Calculated properties

[hybrid DFT (HSE06)] Pt3Ag2(10-11) (R-3m, rhombohedral), 9.6 Å film: density of states N(E) averaged over approximately EF ± 0.2 eV = 0.622 states/eV per atom
[WC] Ca2PdAu(010) (P21/m, monoclinic), 8.9 Å film: density of states N(E) averaged over approximately EF ± 0.2 eV = 0.458 states/eV per atom
[GAM] IrCo2 (C2/m): density of states N(E) averaged over approximately EF ± 0.2 eV = 0.889 states/eV per atom, degree of spin polarisation around EF = -58.43 %, largest single-site spin moment (m_max) = 1.962 Bohr magnetons
[DFT-PBEsol] Ti3Bi (I4/mcm), (101) surface, 11.8 Å film: density of states N(E) averaged over approximately EF ± 0.2 eV = 1.239 states/eV per atom
[DFT (LDA)] YCuP(11-20) (P-6m2, hexagonal), 5.8 Å film: density of states N(E) averaged over approximately EF ± 0.2 eV = 0.573 states/eV per atom
[DFT-PBEsol] Ni2CuSb (Fm-3m): density of states N(E) averaged over approximately EF ± 0.2 eV = 0.499 states/eV per atom, average Fermi velocity = 6.298 10⁵ m/s
[optPBE-vdW] BaSr3Pd (I4mm), (100) surface, 12.1 Å film: density of states N(E) averaged over approximately EF ± 0.2 eV = 0.694 states/eV per atom
[rev-vdW-DF2] Nb2MoZn(110) (P4/mmm, tetragonal), 4.6 Å film: density of states N(E) averaged over approximately EF ± 0.2 eV = 1.461 states/eV per atom
[r2SCAN+rVV10] Zr3Pd2In (P4/mmm, tetragonal): density of states N(E) averaged over approximately EF ± 0.2 eV = 0.796 states/eV per atom
[vdW-DF-cx] BaMg3 (Fm-3m): density of states N(E) averaged over approximately EF ± 0.2 eV = 0.800 states/eV per atom
[r2SCAN+D3(BJ)+SOC] BaPdSb2 (Cmcm, orthorhombic) (remark: doubtful): density of states N(E) averaged over approximately EF ± 0.2 eV = 0.306 states/eV per atom
[hybrid DFT (HSE06)] SrPtIn (P213), (001) surface, 14.0 Å film: density of states N(E) averaged over approximately EF ± 0.2 eV = 0.410 states/eV per atom
[DFT-PBEsol] UNi2P2 (I4/mmm): density of states N(E) averaged over approximately EF ± 0.2 eV = 1.308 states/eV per atom, degree of spin polarisation around EF = 38.69 %, largest single-site spin moment (m_max) = 1.353 Bohr magnetons
[hybrid DFT (HSE06)] PtSi2 (Pnnm), (110) surface, 12.3 Å film: density of states N(E) averaged over approximately EF ± 0.2 eV = 0.269 states/eV per atom
[DFT (LDA)] Hf2TiN3(100) (P21/m, monoclinic), 5.4 Å film: density of states N(E) averaged over approximately EF ± 0.2 eV = 0.464 states/eV per atom
[DFT-PBEsol] CrRu3 (P-6m2), (11-20) surface, 8.0 Å film: density of states N(E) averaged over approximately EF ± 0.2 eV = 1.155 states/eV per atom
[DFT-PBEsol] CaLa2Te3(10-10) (P-3m1, trigonal), 3.9 Å film: density of states N(E) averaged over approximately EF ± 0.2 eV = 1.196 states/eV per atom
[HSEsol] PtSnNb2S8 (Pm, monoclinic), 2D sheet, 2 layers: density of states N(E) averaged over approximately EF ± 0.2 eV = 0.251 states/eV per atom
[DFT-PBEsol] Mg2Y6C(001) (C2/m, monoclinic), 11.4 Å film: density of states N(E) averaged over approximately EF ± 0.2 eV = 1.638 states/eV per atom
[DFT (r2SCAN)] Cr2Pt6B, (111) slab, about 14 Å thick (on the ordered crystal's own axes), with W for the outermost Cr: density of states N(E) averaged over approximately EF ± 0.2 eV = 0.617 states/eV per atom, degree of spin polarisation around EF = 54.19 %, largest single-site spin moment (m_max) = 3.759 Bohr magnetons
[hybrid DFT (HSE06)] Y2RhAl4Ge2(100) (I4/mmm, tetragonal), 8.3 Å film: density of states N(E) averaged over approximately EF ± 0.2 eV = 0.390 states/eV per atom
[DFT (r2SCAN)] BaSrPdGa(11-20) (R3m, rhombohedral), 6.7 Å film: density of states N(E) averaged over approximately EF ± 0.2 eV = 0.916 states/eV per atom
[DFT (r2SCAN)] MoP (I41md), (110) surface, 5.6 Å film: density of states N(E) averaged over approximately EF ± 0.2 eV = 1.020 states/eV per atom
[hybrid DFT (HSE06)] Fe6PdNi5 (Cmmm), (010) surface, 5.3 Å film: density of states N(E) averaged over approximately EF ± 0.2 eV = 0.235 states/eV per atom, degree of spin polarisation around EF = 7.52 %, largest single-site spin moment (m_max) = 3.406 Bohr magnetons